First-principles data

* Ga2CrS4 in P-1, at 300 K: r²SCAN+rVV10 median speed (heat carriers along the worst direction) 1.8 km/s, median lifetime (heat carriers along the worst direction) 98 ps
* barium manganese sulfide (Ba$_3$Mn$_2$S$_7$) in I4/mmm, at 300 K: DFT (r2SCAN) median speed (heat carriers along the worst direction) 1.7 km/s, median lifetime (heat carriers along the worst direction) 4.0 ps
* C14H12Co3N2O12 in P-1, at 300 K: r²SCAN+rVV10 median speed (heat carriers along the best direction) 2.6 km/s, median lifetime (heat carriers along the best direction) 8.0 ps
* cesium gadolinium zinc selenide (CsGdZnSe$_3$) in Cmcm, at 600 K: r²SCAN+rVV10 median speed (heat carriers along the best direction) 1.3 km/s, median lifetime (heat carriers along the best direction) 4.4 ps
* yttrium gold telluride (YAuTe$_2$) in R3m, at 300 K: r²SCAN+rVV10 median speed (heat carriers along the worst direction) 0.93 km/s, median lifetime (heat carriers along the worst direction) 100 ps
* palladium chromium oxide (PdCrO$_4$) in Cmmm, at 600 K: DFT (r2SCAN) median speed (heat carriers along the worst direction) 3.1 km/s, median lifetime (heat carriers along the worst direction) 5.5 ps
* AuCuSe$_2$S$_2$ in P2$_1$/m, at 600 K: DFT (r2SCAN) median speed (heat carriers along the best direction) 1.6 km/s, median lifetime (heat carriers along the best direction) 17 ps
* NiBSe3 in C2/m, at 300 K: r²SCAN+rVV10 median speed (heat carriers along the best direction) 2.8 km/s, median lifetime (heat carriers along the best direction) 51 ps
* beta-MgCl$_2$ in P$\bar{3}$m1, at 300 K: r²SCAN+rVV10 median speed (heat carriers along the worst direction) 1.8 km/s, median lifetime (heat carriers along the worst direction) 17 ps
* barium aluminum selenide (BaAl$_2$Se$_4$) in Cccm, at 600 K: r²SCAN+rVV10 median speed (heat carriers along the worst direction) 1.4 km/s, median lifetime (heat carriers along the worst direction) 8.3 ps
* cesium gold sulfide (CsAuS$_3$) in C2/c, at 300 K: r²SCAN+rVV10 median speed (heat carriers along the worst direction) 1.0 km/s, median lifetime (heat carriers along the worst direction) 6.9 ps
* InSbS$_4$ in P2/m, at 600 K: r²SCAN+rVV10 median speed (heat carriers along the worst direction) 1.5 km/s, median lifetime (heat carriers along the worst direction) 30 ps